compound, symmetry, case, method, lattice contribution to the thermal conductivity parallel to a [W/m-K], lattice thermal conductivity along [010] [W/m-K], lattice thermal conductivity along the c axis [W/m-K]
InCrSe3, Pnma, at 600 K, r²SCAN+rVV10, 1.5, 5.5, 1.4